Computed values

Within HSE06, Ta2MoWIr6Co6 (Imm2) (remark: doubtful: it includes the strain energy of another functional's geometry) is found to have a mixing energy relative to TaWIr3Co3 and TaMoIr3Co3 in the Amm2 structure of 129.0 meV/atom.